Relaxed structures from a DFT study of interstitial Be at the Sb core of the 90° Shockley partial in GaSb (F-43m)

They can include metastable forms and reference structures, such as a clean host or a free molecule. Learned potentials proposed many of the starting structures, and made any amorphous part.

The defect in the dipole's cell (BeGa288Sb288, charge -1), relaxed in r2SCAN:
577
Lattice="21.2393 -21.3152 0.0118 23.7565 21.3152 -0.032 0 0 17.3492" pbc="T T T"
Sb 22.118 -18.205 0.02
Ga 24.593 -17.303 0.017
Sb 16.963 -14.645 0.008
Sb 24.483 -14.646 0.009
Ga 19.473 -13.755 0.013
Ga 26.949 -13.709 0.002
Sb 11.877 -11.132 0.014
Sb 19.441 -11.093 0.009
Sb 26.917 -11.068 -0.003
Ga 21.951 -10.208 0.005
Sb 21.989 -7.549 0.007
Ga 16.981 -6.659 0.001
Ga 24.497 -6.652 0.001
Ga 31.919 -6.7 0
Ga 9.312 -6.627 0.012
Sb 9.223 -3.958 0.018
Sb 17.106 -3.996 -0.003
Sb 24.621 -3.996 0.007
Ga 34.444 -3.319 0.035
Ga 4.172 -3.101 0.016
Ga 19.659 -3.12 0.004
Ga 27.131 -3.089 -0.01
Sb 20.008 -0.472 0.005
Sb 41.408 -0.479 0.007
Ga 22.526 0.444 -0.002
Ga 38.93 0.461 0
Sb 22.842 3.094 -0.005
Sb 38.332 3.067 0.003
Sb 15.509 3.23 -0.003
Ga 17.988 4.046 -0.003
Ga 25.366 3.998 -0.012
Ga 40.833 4.012 -0.01
Sb 18.063 6.678 -0.011
Sb 25.493 6.66 -0.01
Ga 35.613 7.475 -0.018
Ga 20.549 7.551 -0.011
Ga 28.013 7.551 -0.014
Sb 20.583 10.196 -0.015
Sb 28.06 10.216 -0.014
Ga 23.068 11.097 -0.017
Ga 30.578 11.101 -0.018
Sb 23.043 13.751 -0.022
Sb 30.56 13.772 -0.019
Ga 25.531 14.653 -0.017
Sb 25.436 17.311 -0.021
Ga 20.429 18.168 -0.018
Sb 3.824 -0.441 0.107
Ga 8.604 0.435 0.078
Ga 1.301 0.461 0.052
Sb 34.898 -0.725 0.278
Ga 14.938 0.67 0.343
Ga 12.653 0.664 1.345
Sb 37.475 -0.667 1.922
Sb 13.232 -3.871 2.003
Sb 11.867 3.156 2.024
Sb 30.623 -11.083 2.141
Ga 13.176 -6.564 2.093
Ga 38.003 -3.273 2.117
Ga 15.859 -3.056 2.144
Sb 31.029 -0.458 2.131
Ga 42.603 0.488 2.126
Ga 29.166 3.98 2.133
Ga 7.029 4.064 2.124
Ga 14.28 4.147 2.129
Sb 29.272 6.652 2.147
Ga 31.817 7.511 2.136
Ga 9.413 7.603 2.097
Sb 31.859 10.204 2.142
Sb 19.313 13.708 2.141
Ga 21.786 14.614 2.146
Sb 21.695 17.266 2.135
Ga 24.155 18.188 2.145
Sb 18.375 -18.197 2.187
Ga 20.869 -17.296 2.191
Sb 20.742 -14.644 2.181
Sb 28.185 -14.611 2.153
Ga 15.632 -13.824 2.177
Ga 23.236 -13.753 2.176
Sb 15.641 -11.13 2.17
Sb 23.199 -11.097 2.172
Ga 33.119 -10.259 2.156
Ga 10.62 -10.183 2.18
Ga 18.164 -10.225 2.18
Ga 25.69 -10.191 2.172
Sb 33.107 -7.633 2.164
Sb 10.639 -7.481 2.174
Sb 18.21 -7.549 2.187
Sb 25.724 -7.54 2.17
Ga 35.613 -6.875 2.179
Ga 20.739 -6.668 2.179
Ga 28.22 -6.648 2.158
Sb 35.593 -4.269 2.193
Sb 5.471 -3.967 2.194
Sb 20.869 -4.004 2.189
Sb 28.325 -3.995 2.163
Ga 23.399 -3.1 2.176
Ga 30.828 -3.116 2.17
Ga 7.978 -3.022 2.231
Sb 16.403 -0.438 2.242
Sb 23.701 -0.448 2.187
Ga 18.896 0.432 2.202
Ga 33.521 0.404 2.203
Ga 26.243 0.458 2.156
Sb 34.22 2.995 2.184
Sb 4.594 3.106 2.175
Sb 19.142 3.088 2.165
Sb 26.603 3.107 2.154
Ga 36.881 3.789 2.155
Ga 21.637 3.99 2.168
Sb 36.868 6.519 2.161
Sb 21.76 6.648 2.161
Sb 14.346 6.759 2.158
Ga 16.846 7.55 2.158
Ga 24.259 7.552 2.158
Sb 16.859 10.18 2.153
Sb 24.309 10.213 2.156
Ga 19.34 11.065 2.151
Ga 26.812 11.114 2.155
Sb 26.797 13.778 2.155
Ga 29.305 14.682 2.157
Sb 23.845 20.852 2.164
Ga 5.107 0.464 2.265
Sb 7.693 -0.355 2.42
Sb 12.669 -0.384 3.873
Ga 12.084 -2.982 4.226
Be 36.825 -0.279 4.247
Ga 10.669 4.113 4.224
Sb 10.651 6.742 4.249
Sb 16.944 -14.678 4.346
Sb 24.48 -14.646 4.345
Ga 19.46 -13.78 4.349
Ga 26.959 -13.746 4.337
Sb 11.874 -11.131 4.346
Sb 19.435 -11.116 4.343
Sb 26.918 -11.096 4.335
Ga 14.382 -10.183 4.328
Ga 21.945 -10.222 4.341
Ga 29.401 -10.207 4.318
Sb 21.99 -7.562 4.34
Sb 29.411 -7.567 4.329
Sb 14.409 -7.485 4.302
Ga 24.495 -6.652 4.337
Ga 31.903 -6.726 4.333
Sb 31.941 -4.091 4.343
Sb 39.244 -4.104 4.297
Sb 24.624 -3.997 4.339
Ga 34.429 -3.308 4.349
Ga 27.134 -3.091 4.335
Sb 41.466 -0.526 4.273
Sb 27.422 -0.439 4.34
Ga 29.943 0.463 4.349
Sb 38.291 3.012 4.347
Sb 15.429 3.099 4.274
Sb 22.852 3.095 4.336
Sb 30.374 3.102 4.334
Sb 8.201 3.23 4.326
Ga 32.964 3.942 4.349
Ga 17.92 3.967 4.326
Ga 25.376 4.004 4.326
Ga 40.817 3.977 4.326
Sb 18.038 6.62 4.322
Sb 33.05 6.621 4.329
Sb 25.506 6.669 4.324
Ga 20.525 7.523 4.328
Ga 35.599 7.478 4.323
Ga 13.127 7.604 4.327
Ga 28.029 7.564 4.317
Sb 13.12 10.225 4.325
Sb 20.565 10.177 4.323
Sb 28.086 10.237 4.318
Ga 15.629 11.02 4.331
Ga 23.053 11.082 4.325
Ga 30.609 11.142 4.311
Sb 15.615 13.64 4.338
Sb 23.025 13.739 4.324
Sb 30.626 13.831 4.315
Ga 18.071 14.569 4.307
Ga 25.513 14.637 4.322
Sb 25.406 17.295 4.322
Ga 20.452 18.12 4.31
Sb 22.124 -18.204 4.36
Ga 24.601 -17.298 4.356
Ga 16.954 -6.625 4.354
Ga 9.395 -6.511 4.351
Sb 17.045 -3.95 4.365
Sb 9.423 -3.798 4.357
Ga 4.133 -3.116 4.353
Ga 19.619 -3.1 4.353
Sb 34.529 -0.668 4.366
Sb 3.773 -0.455 4.364
Sb 19.961 -0.451 4.432
Ga 15.153 0.425 4.393
Ga 22.5 0.445 4.378
Ga 1.263 0.46 4.359
Ga 39.073 0.463 4.585
Ga 8.804 0.667 4.689
Ga 11.082 0.654 5.698
Sb 11.818 3.146 6.372
Ga 9.425 7.589 6.437
Sb 18.348 -18.232 6.528
Ga 20.845 -17.318 6.527
Sb 20.73 -14.66 6.521
Sb 28.185 -14.602 6.52
Ga 15.622 -13.83 6.511
Ga 23.227 -13.764 6.516
Sb 15.638 -11.136 6.492
Sb 23.192 -11.105 6.511
Sb 30.632 -11.089 6.479
Ga 10.619 -10.186 6.514
Ga 18.163 -10.237 6.508
Ga 25.684 -10.196 6.5
Ga 33.12 -10.231 6.5
Sb 18.217 -7.566 6.503
Sb 33.118 -7.606 6.502
Sb 10.637 -7.486 6.517
Sb 25.718 -7.543 6.507
Ga 35.613 -6.801 6.504
Ga 20.744 -6.677 6.507
Ga 13.17 -6.567 6.491
Ga 28.214 -6.649 6.5
Sb 35.618 -4.184 6.522
Sb 5.445 -4.004 6.507
Sb 20.877 -4.017 6.505
Sb 28.317 -3.996 6.508
Sb 13.221 -3.873 6.48
Ga 38.067 -3.259 6.487
Ga 7.94 -3.053 6.505
Ga 23.406 -3.11 6.509
Ga 30.815 -3.113 6.516
Sb 23.731 -0.459 6.521
Sb 31.093 -0.463 6.537
Ga 42.531 0.431 6.52
Ga 26.238 0.47 6.511
Sb 34.205 2.972 6.509
Sb 4.594 3.119 6.514
Sb 19.116 3.079 6.505
Sb 26.592 3.117 6.505
Ga 36.844 3.792 6.509
Ga 14.302 4.009 6.461
Ga 21.627 3.976 6.501
Ga 29.138 4.009 6.506
Ga 7.04 4.077 6.521
Sb 36.857 6.52 6.488
Sb 21.755 6.638 6.497
Sb 14.326 6.659 6.479
Sb 29.261 6.674 6.497
Ga 16.823 7.503 6.489
Ga 24.259 7.538 6.496
Ga 31.798 7.551 6.494
Sb 16.856 10.138 6.49
Sb 24.305 10.2 6.492
Sb 31.849 10.229 6.489
Ga 19.329 11.061 6.49
Ga 26.81 11.094 6.49
Sb 19.303 13.71 6.489
Sb 26.786 13.756 6.487
Ga 21.776 14.622 6.494
Ga 29.291 14.65 6.481
Sb 21.682 17.279 6.503
Ga 24.15 18.198 6.494
Sb 23.844 20.862 6.515
Ga 15.812 -3.016 6.557
Sb 37.709 -0.648 6.551
Sb 7.354 -0.434 6.611
Ga 33.642 0.326 6.63
Ga 18.665 0.438 6.595
Ga 4.879 0.459 6.561
Sb 16.063 -0.355 6.743
Sb 11.075 -0.414 8.204
Ga 29.407 -10.194 8.647
Sb 14.443 -7.536 8.636
Ga 11.723 -3.01 8.551
Ga 10.683 4.095 8.558
Sb 10.642 6.723 8.605
Ga 13.126 7.572 8.642
Sb 13.118 10.202 8.646
Sb 15.607 13.632 8.647
Sb 22.12 -18.21 8.695
Ga 24.592 -17.304 8.69
Sb 16.939 -14.676 8.682
Sb 24.482 -14.648 8.683
Ga 19.452 -13.772 8.685
Ga 26.948 -13.709 8.675
Sb 11.873 -11.13 8.684
Sb 19.43 -11.107 8.683
Sb 26.917 -11.069 8.672
Ga 14.392 -10.219 8.663
Ga 21.942 -10.216 8.68
Sb 21.983 -7.555 8.683
Sb 29.428 -7.553 8.662
Ga 16.98 -6.661 8.674
Ga 24.491 -6.655 8.679
Ga 31.92 -6.698 8.67
Ga 9.311 -6.628 8.687
Sb 31.983 -4.061 8.67
Sb 39.233 -4.109 8.691
Sb 9.224 -3.96 8.692
Sb 17.107 -3.997 8.671
Sb 24.614 -3.998 8.685
Ga 34.456 -3.197 8.682
Ga 4.168 -3.105 8.692
Ga 19.659 -3.121 8.68
Ga 27.125 -3.091 8.681
Sb 34.931 -0.615 8.712
Sb 20.013 -0.472 8.683
Sb 41.299 -0.49 8.674
Sb 27.397 -0.437 8.694
Ga 22.532 0.443 8.684
Ga 1.288 0.454 8.732
Ga 29.912 0.463 8.697
Sb 38.266 3.032 8.669
Sb 8.264 3.114 8.659
Sb 22.844 3.094 8.676
Sb 30.376 3.1 8.676
Sb 15.511 3.231 8.672
Ga 17.991 4.045 8.672
Ga 25.368 3.998 8.682
Ga 32.97 3.95 8.669
Ga 40.787 3.974 8.658
Sb 33.048 6.628 8.663
Sb 18.066 6.677 8.667
Sb 25.496 6.659 8.672
Ga 28.017 7.546 8.677
Ga 35.599 7.479 8.66
Ga 20.55 7.557 8.664
Sb 20.579 10.204 8.661
Sb 28.061 10.212 8.667
Ga 15.623 11.01 8.651
Ga 23.068 11.097 8.661
Ga 30.579 11.096 8.669
Sb 23.039 13.751 8.661
Sb 30.561 13.768 8.661
Ga 18.061 14.567 8.665
Ga 25.529 14.65 8.658
Sb 25.431 17.307 8.658
Ga 20.421 18.173 8.668
Sb 3.815 -0.446 8.782
Ga 8.607 0.434 8.754
Ga 38.744 0.405 8.808
Ga 14.941 0.671 9.016
Ga 12.655 0.664 10.018
Sb 13.233 -3.871 10.677
Ga 33.583 0.373 10.727
Sb 11.868 3.156 10.699
Sb 18.362 -18.213 10.849
Sb 20.737 -14.649 10.85
Sb 28.185 -14.61 10.826
Ga 23.231 -13.756 10.847
Sb 15.642 -11.128 10.842
Sb 23.199 -11.099 10.845
Sb 30.624 -11.082 10.813
Ga 33.119 -10.256 10.829
Ga 25.69 -10.192 10.845
Sb 33.111 -7.63 10.833
Sb 10.639 -7.48 10.848
Sb 25.727 -7.54 10.845
Ga 35.612 -6.861 10.829
Ga 13.176 -6.563 10.766
Ga 28.224 -6.647 10.834
Sb 35.593 -4.26 10.814
Sb 28.332 -3.995 10.842
Ga 15.859 -3.056 10.818
Ga 30.836 -3.114 10.837
Ga 42.541 0.454 10.808
Sb 34.232 2.988 10.818
Sb 4.595 3.105 10.848
Sb 19.142 3.088 10.842
Ga 36.879 3.813 10.842
Ga 21.636 3.991 10.846
Ga 7.029 4.065 10.797
Ga 14.281 4.147 10.804
Sb 36.864 6.533 10.829
Sb 21.76 6.648 10.835
Sb 29.273 6.653 10.848
Sb 14.346 6.759 10.834
Ga 9.413 7.605 10.77
Ga 16.847 7.551 10.835
Ga 24.259 7.553 10.838
Sb 16.859 10.18 10.832
Sb 24.309 10.214 10.833
Sb 31.859 10.205 10.839
Ga 19.338 11.071 10.833
Ga 26.812 11.115 10.834
Sb 19.307 13.714 10.835
Sb 26.797 13.779 10.832
Ga 21.777 14.627 10.825
Ga 29.305 14.682 10.834
Sb 21.68 17.279 10.826
Ga 24.143 18.191 10.821
Sb 23.807 20.85 10.826
Ga 20.852 -17.303 10.855
Ga 15.63 -13.821 10.853
Ga 10.62 -10.183 10.857
Ga 18.164 -10.222 10.854
Sb 18.211 -7.547 10.861
Ga 20.74 -6.667 10.855
Sb 5.471 -3.967 10.869
Sb 20.869 -4.003 10.865
Ga 37.996 -3.241 10.862
Ga 23.399 -3.099 10.858
Ga 7.978 -3.023 10.905
Sb 31.076 -0.462 10.867
Sb 16.403 -0.438 10.916
Sb 23.698 -0.447 10.883
Ga 18.895 0.433 10.878
Ga 5.104 0.463 10.937
Ga 26.239 0.459 10.889
Sb 26.604 3.107 10.854
Ga 29.168 3.981 10.872
Ga 31.818 7.513 10.858
Sb 37.474 -0.646 10.967
Sb 7.691 -0.356 11.094
Sb 12.668 -0.384 12.546
Sb 34.868 -0.7 12.753
Ga 12.084 -2.982 12.899
Sb 15.427 3.099 12.949
Ga 10.669 4.115 12.898
Sb 10.652 6.746 12.923
Sb 22.116 -18.202 13.025
Ga 24.595 -17.297 13.025
Sb 16.963 -14.665 13.014
Sb 24.479 -14.644 13.016
Ga 19.469 -13.767 13.018
Ga 26.959 -13.744 13.009
Sb 11.877 -11.126 13.022
Sb 19.444 -11.105 13.015
Sb 26.922 -11.092 13.008
Ga 14.386 -10.177 13
Ga 21.952 -10.215 13.014
Ga 29.406 -10.2 12.99
Sb 21.997 -7.556 13.015
Sb 29.425 -7.559 13.001
Sb 14.41 -7.48 12.975
Ga 31.917 -6.703 12.999
Ga 16.955 -6.621 13.027
Ga 24.502 -6.648 13.013
Ga 9.397 -6.512 13.027
Sb 31.946 -4.067 13.021
Sb 39.235 -4.084 13.026
Sb 24.634 -3.994 13.015
Sb 17.045 -3.947 13.04
Sb 9.424 -3.798 13.032
Ga 34.445 -3.294 12.969
Ga 4.131 -3.111 13.024
Ga 19.618 -3.099 13.029
Ga 27.144 -3.087 13.018
Sb 3.764 -0.452 13.03
Sb 41.4 -0.469 12.984
Sb 27.486 -0.445 13.036
Ga 38.885 0.395 12.953
Ga 1.249 0.459 13.017
Sb 30.424 3.047 13.035
Sb 38.32 3.031 12.987
Sb 22.849 3.097 13.016
Sb 8.201 3.233 13
Ga 33.036 3.855 13.032
Ga 17.917 3.969 13.002
Ga 25.373 4.006 13.017
Ga 40.812 3.989 12.981
Sb 18.036 6.621 12.999
Sb 33.082 6.566 13.028
Sb 25.505 6.671 13.005
Ga 20.523 7.52 13.002
Ga 35.612 7.486 12.999
Ga 13.127 7.609 13.002
Ga 28.026 7.571 13.005
Sb 13.12 10.232 12.998
Sb 20.566 10.172 12.997
Sb 28.086 10.243 12.999
Ga 15.626 11.039 13.003
Ga 23.051 11.086 12.999
Ga 30.61 11.148 12.998
Sb 15.61 13.662 13.002
Sb 23.024 13.744 12.996
Sb 30.626 13.835 12.995
Ga 18.069 14.59 13.005
Ga 25.511 14.643 12.995
Sb 25.405 17.301 12.994
Ga 20.432 18.185 12.99
Sb 19.954 -0.449 13.111
Ga 15.15 0.424 13.068
Ga 22.489 0.447 13.063
Ga 30.056 0.382 13.157
Ga 8.804 0.669 13.361
Ga 11.081 0.655 14.371
Sb 11.817 3.148 15.046
Ga 14.301 4.011 15.136
Ga 9.426 7.594 15.111
Sb 18.355 -18.21 15.193
Ga 20.849 -17.307 15.196
Sb 20.737 -14.649 15.192
Sb 28.185 -14.599 15.193
Ga 15.68 -13.772 15.178
Ga 23.233 -13.759 15.189
Sb 15.665 -11.095 15.165
Sb 23.197 -11.1 15.185
Sb 30.636 -11.082 15.153
Ga 10.622 -10.188 15.191
Ga 18.185 -10.211 15.181
Ga 25.688 -10.193 15.174
Ga 33.123 -10.219 15.174
Sb 33.121 -7.591 15.175
Sb 10.638 -7.487 15.194
Sb 18.229 -7.547 15.177
Sb 25.726 -7.541 15.18
Ga 35.618 -6.781 15.175
Ga 20.754 -6.666 15.181
Ga 13.171 -6.568 15.166
Ga 28.223 -6.648 15.171
Sb 35.597 -4.157 15.174
Sb 5.445 -3.996 15.18
Sb 20.884 -4.008 15.179
Sb 28.336 -4.001 15.18
Sb 13.22 -3.873 15.155
Ga 23.413 -3.104 15.181
Ga 38 -3.141 15.17
Ga 7.941 -3.05 15.179
Ga 15.811 -3.017 15.232
Ga 30.805 -3.032 15.176
Sb 23.74 -0.455 15.193
Sb 31.498 -0.497 15.189
Sb 37.813 -0.471 15.178
Ga 35.236 0.376 15.184
Ga 4.876 0.461 15.228
Ga 26.254 0.46 15.178
Ga 42.562 0.458 15.169
Sb 34.474 2.977 15.178
Sb 4.59 3.123 15.185
Sb 19.11 3.078 15.18
Sb 26.611 3.111 15.177
Ga 36.995 3.924 15.16
Ga 21.619 3.976 15.175
Ga 29.17 3.998 15.173
Ga 7.038 4.079 15.194
Sb 21.752 6.637 15.171
Sb 36.931 6.608 15.164
Sb 14.325 6.662 15.153
Sb 29.271 6.665 15.171
Ga 16.819 7.512 15.163
Ga 24.252 7.542 15.169
Ga 31.813 7.528 15.165
Sb 16.851 10.149 15.164
Sb 24.304 10.203 15.165
Sb 31.857 10.215 15.165
Ga 19.332 11.05 15.164
Ga 26.806 11.102 15.164
Sb 19.312 13.695 15.159
Sb 26.786 13.764 15.16
Ga 21.778 14.632 15.165
Ga 29.29 14.659 15.155
Sb 21.683 17.29 15.16
Ga 24.15 18.204 15.166
Sb 23.856 20.87 15.186
Sb 7.352 -0.431 15.281
Ga 18.655 0.438 15.271
Sb 16.056 -0.355 15.419
Sb 11.073 -0.413 16.878
Ga 11.722 -3.009 17.226
Ga 30.015 0.386 17.19
Ga 10.682 4.096 17.233
Ga 14.396 -10.216 17.339
Ga 29.408 -10.197 17.323
Sb 29.427 -7.556 17.338
Sb 14.444 -7.533 17.312
Sb 31.942 -4.064 17.336
Sb 39.236 -4.106 17.302
Sb 27.455 -0.444 17.332
Sb 30.417 3.048 17.316
Sb 8.263 3.116 17.333
Ga 33.03 3.862 17.307
Sb 33.078 6.57 17.312
Sb 10.642 6.726 17.279
Ga 13.126 7.577 17.316
Sb 13.118 10.208 17.32
Ga 15.621 11.026 17.327
Sb 15.605 13.653 17.326
Ga 18.069 14.567 17.318
